Calculations on Y3Mg3CuAuAl in P-6 with r²SCAN yield a V/N of 22.6 Å³/atom.